Calculated properties

We ran r2SCAN on ZnInGaTe₄ (space group C2, #5) and found that its energy of mixing ΔE_mix (reference states: ZnIn₂Te₄ and ZnGa₂Te₄, both in space group I4̄) is 3.743 meV atom⁻¹.